DFT results

NiGeO3 (R32) (R32 order with 75% unlike pairs) was studied in r2SCAN, where its total magnetic moment per atom equals 0.40 μB/atom.

C2N2Te3 (Pnma) was studied in r2SCAN+rVV10, where its cell volume per atom equals 25.2 A^3/atom.